[PET-OMat-S (machine-learned potential)] BeCdHgSe3 (P3m1): shear modulus (Hill average) = 17.11 GPa, Young's modulus (Hill average) = 45.96 GPa, elastic constant C11 = 65.42 GPa, elastic constant C12 = 36.63 GPa, elastic constant C13 = 35.29 GPa, elastic constant C33 = 102.6 GPa
[MACE-MPA-0 (machine-learned potential)] SrMoF6 (I4/m, no. 87) (remark: doubtful): shear modulus (Hill average) = 20.42 GPa, Young's modulus (Hill average) = 53.81 GPa, elastic constant C11 = 120.1 GPa, elastic constant C12 = 13.58 GPa, elastic constant C44 = 9.34 GPa, Poisson's ratio (Hill average) = 0.317
[SevenNet-l3i5 (machine-learned potential)] Sr3Sc2O6 (I4/mmm): shear modulus (Hill average) = 47.45 GPa, Young's modulus (Hill average) = 122.8 GPa, elastic constant C11 = 147.6 GPa, elastic constant C12 = 96.65 GPa, elastic constant C13 = 59.44 GPa, elastic constant C33 = 170.0 GPa
[DFT-PBEsol] LaScF6 (Fm-3m, no. 225): shear modulus (Hill average) = 27.92 GPa, Young's modulus (Hill average) = 74.73 GPa, elastic constant C11 = 199.0 GPa, elastic constant C12 = 16.26 GPa, elastic constant C44 = 8.91 GPa
[PET-OMAD-S (machine-learned potential)] CdSiPAs (I212121): shear modulus (Hill average) = 33.54 GPa, Young's modulus (Hill average) = 87.15 GPa, Poisson's ratio (Hill average) = 0.299, longitudinal speed of sound in a polycrystal = 5.047 km/s, transverse speed of sound in a polycrystal = 2.701 km/s, elastic Debye temperature = 319.3 K
[PET-OMat-S (machine-learned potential)] KAuS2 (Pmmm): shear modulus (Hill average) = 8.92 GPa, Young's modulus (Hill average) = 24.00 GPa, Poisson's ratio (Hill average) = 0.345, longitudinal speed of sound in a polycrystal = 2.878 km/s, transverse speed of sound in a polycrystal = 1.401 km/s, elastic Debye temperature = 155.4 K
[PET-MAD-S 1.6 (machine-learned potential)] BaPdAlGa (R3m): shear modulus (Hill average) = 25.14 GPa, Young's modulus (Hill average) = 66.09 GPa, elastic constant C11 = 121.3 GPa, elastic constant C12 = 64.89 GPa, elastic constant C13 = 24.49 GPa, elastic constant C33 = 85.89 GPa
[DFT-PBEsol] vacancy-ordered double perovskite Cs2TeI6: shear modulus (Hill average) = 6.00 GPa, Young's modulus (Hill average) = 15.37 GPa, elastic constant C11 = 17.31 GPa, elastic constant C12 = 8.95 GPa, elastic constant C44 = 7.63 GPa, Poisson's ratio (Hill average) = 0.282
[PET-OMat-S (machine-learned potential)] Y3RhZn2 (P4/mmm, no. 123): shear modulus (Hill average) = 25.91 GPa, Young's modulus (Hill average) = 69.23 GPa, elastic constant C11 = 95.51 GPa, elastic constant C12 = 58.43 GPa, elastic constant C13 = 57.22 GPa, elastic constant C33 = 95.58 GPa
[PET-OMat-S (machine-learned potential)] Hg3S2Se (P31m, no. 157): shear modulus (Hill average) = 15.10 GPa, Young's modulus (Hill average) = 40.79 GPa, elastic constant C11 = 65.69 GPa, elastic constant C12 = 37.77 GPa, elastic constant C13 = 31.08 GPa, elastic constant C33 = 78.33 GPa
[EAM (force field)] Pt5Cu (P-62m): shear modulus (Hill average) = 62.49 GPa, Young's modulus (Hill average) = 173.0 GPa, elastic constant C11 = 384.7 GPa, elastic constant C12 = 237.0 GPa, elastic constant C13 = 182.7 GPa, elastic constant C33 = 302.5 GPa
[PET-OMat-S (machine-learned potential)] Ba2AgAuSb2 (P-6m2, no. 187): shear modulus (Hill average) = 24.01 GPa, Young's modulus (Hill average) = 59.91 GPa, elastic constant C11 = 92.65 GPa, elastic constant C12 = 32.53 GPa, elastic constant C13 = 21.10 GPa, elastic constant C33 = 46.49 GPa
[DFT-PBEsol] Li2GaAlO4 (I-4, no. 82): shear modulus (Hill average) = 49.32 GPa, Young's modulus (Hill average) = 126.2 GPa, elastic constant C11 = 125.3 GPa, elastic constant C12 = 65.91 GPa, elastic constant C13 = 86.53 GPa
[MACE-MPA-0 (machine-learned potential)] HgBe3S2Se2 (Cmm2): shear modulus (Hill average) = 34.46 GPa, Young's modulus (Hill average) = 88.94 GPa, highest zone-centre vibration of the computed cell = 501.0 cm⁻¹, Poisson's ratio (Hill average) = 0.290, longitudinal speed of sound in a polycrystal = 4.863 km/s, transverse speed of sound in a polycrystal = 2.643 km/s
[PET-MAD-S 1.6 (machine-learned potential)] AlB2PAs2 (Imm2, no. 44): shear modulus (Hill average) = 79.19 GPa, Young's modulus (Hill average) = 189.3 GPa, Poisson's ratio (Hill average) = 0.196, Vickers hardness (empirical estimate) = 11.96 GPa, longitudinal speed of sound in a polycrystal = 7.190 km/s, transverse speed of sound in a polycrystal = 4.423 km/s
[PET-OMat-S (machine-learned potential)] NaBe4Sb3 (R-3m, no. 166): shear modulus (Hill average) = 16.33 GPa, Young's modulus (Hill average) = 43.18 GPa, elastic constant C11 = 79.39 GPa, elastic constant C12 = 17.71 GPa, elastic constant C13 = 28.15 GPa, elastic constant C33 = 58.25 GPa
[DFT-PBEsol] NaInSnO4 (I-4, no. 82): shear modulus (Hill average) = 12.39 GPa, Young's modulus (Hill average) = 33.47 GPa, elastic constant C11 = 48.30 GPa, elastic constant C12 = 32.65 GPa, elastic constant C13 = 33.65 GPa
[DFT-PBEsol] Na2LaInTe4 (P2/m, no. 10): shear modulus (Hill average) = 14.57 GPa, Young's modulus (Hill average) = 37.49 GPa, Poisson's ratio (Hill average) = 0.287, longitudinal speed of sound in a polycrystal = 3.036 km/s, transverse speed of sound in a polycrystal = 1.659 km/s, elastic Debye temperature = 173.9 K
[PET-OMat-S (machine-learned potential)] In5GaN2Bi4 (C2, no. 5): shear modulus (Hill average) = 12.18 GPa, Young's modulus (Hill average) = 33.64 GPa, Poisson's ratio (Hill average) = 0.381, longitudinal speed of sound in a polycrystal = 2.929 km/s, transverse speed of sound in a polycrystal = 1.282 km/s, elastic Debye temperature = 141.7 K
[PET-OMat-S (machine-learned potential)] Y2PdAg (Amm2, no. 38): shear modulus (Hill average) = 21.97 GPa, Young's modulus (Hill average) = 59.91 GPa, Poisson's ratio (Hill average) = 0.363, longitudinal speed of sound in a polycrystal = 3.865 km/s, transverse speed of sound in a polycrystal = 1.790 km/s, elastic Debye temperature = 208.8 K
[MACE-MPA-0+D3(BJ) (machine-learned potential)] Cs2NaTa3O9 (P-3m1): shear modulus (Hill average) = 111.7 GPa, Young's modulus (Hill average) = 277.3 GPa, elastic constant C11 = 328.3 GPa, elastic constant C12 = 101.5 GPa, elastic constant C13 = 110.3 GPa, elastic constant C33 = 308.3 GPa
[DFT-PBEsol] Li2ZnGeS4 (I-42m): shear modulus (Hill average) = 20.52 GPa, Young's modulus (Hill average) = 53.95 GPa, elastic constant C11 = 70.41 GPa, elastic constant C12 = 49.69 GPa, elastic constant C13 = 34.03 GPa
[PET-OMat-S (machine-learned potential)] MoPd3 (P63/mmc): shear modulus (Hill average) = 77.20 GPa, Young's modulus (Hill average) = 206.6 GPa, elastic constant C11 = 324.5 GPa, elastic constant C12 = 162.8 GPa, elastic constant C13 = 144.4 GPa, elastic constant C33 = 360.1 GPa
[SevenNet-0 (machine-learned potential)] Sn3Ge2C (I-4m2) (remark: doubtful: it relaxed to a cell whose proportions differ from the given one's by over 8%): shear modulus (Hill average) = 11.15 GPa, Young's modulus (Hill average) = 31.49 GPa, elastic constant C11 = 69.05 GPa, elastic constant C12 = 50.14 GPa, elastic constant C13 = 55.42 GPa, elastic constant C33 = 87.34 GPa
[SevenNet-l3i5 (machine-learned potential)] YTlGeCl6 (P312, no. 149): shear modulus (Hill average) = 2.41 GPa, Young's modulus (Hill average) = 6.88 GPa, elastic constant C11 = 26.80 GPa, elastic constant C12 = 22.58 GPa, elastic constant C13 = 11.39 GPa, elastic constant C33 = 15.62 GPa
[PET-OMat-S (machine-learned potential)] Li2MgZnAs2 (P-4m2, no. 115): shear modulus (Hill average) = 40.31 GPa, Young's modulus (Hill average) = 95.93 GPa, elastic constant C11 = 107.0 GPa, elastic constant C12 = 22.79 GPa, elastic constant C13 = 25.95 GPa, elastic constant C33 = 100.6 GPa
[PET-MAD-S 1.6 (machine-learned potential)] MgZnNa2F6 (Fm-3m, no. 225): shear modulus (Hill average) = 39.09 GPa, Young's modulus (Hill average) = 101.4 GPa, elastic constant C11 = 159.9 GPa, elastic constant C12 = 45.10 GPa, elastic constant C44 = 30.08 GPa, Poisson's ratio (Hill average) = 0.297
[PET-OMAD-S (machine-learned potential)] rock-salt ScSb: shear modulus (Hill average) = 36.36 GPa, Young's modulus (Hill average) = 92.57 GPa, elastic constant C11 = 166.9 GPa, elastic constant C12 = 18.55 GPa, elastic constant C44 = 21.57 GPa, Poisson's ratio (Hill average) = 0.273
[DFT-PBEsol] CuGa3As2Te2 (P-4m2): shear modulus (Hill average) = 30.96 GPa, Young's modulus (Hill average) = 79.39 GPa, elastic constant C11 = 103.8 GPa, elastic constant C12 = 32.22 GPa, elastic constant C13 = 46.06 GPa, elastic constant C33 = 89.60 GPa
[MACE-MPA-0 (machine-learned potential)] Pd2Ga2Ge (P-3m1, no. 164): shear modulus (Hill average) = 26.02 GPa, Young's modulus (Hill average) = 71.52 GPa, elastic constant C11 = 119.3 GPa, elastic constant C12 = 70.21 GPa, elastic constant C13 = 80.68 GPa, elastic constant C33 = 168.3 GPa
[rigid-ion Morse (force field)] Sr3Ti2SnO9 (P-3m1, no. 164): shear modulus (Hill average) = 93.83 GPa, Young's modulus (Hill average) = 236.3 GPa, elastic constant C11 = 299.1 GPa, elastic constant C12 = 102.7 GPa, elastic constant C13 = 89.58 GPa, elastic constant C33 = 312.2 GPa
[MACE-MPA-0 (machine-learned potential)] BeCd3O4 (I-42m, no. 121): shear modulus (Hill average) = 33.96 GPa, Young's modulus (Hill average) = 92.65 GPa, elastic constant C11 = 143.8 GPa, elastic constant C12 = 98.05 GPa, elastic constant C13 = 99.66 GPa, elastic constant C33 = 141.1 GPa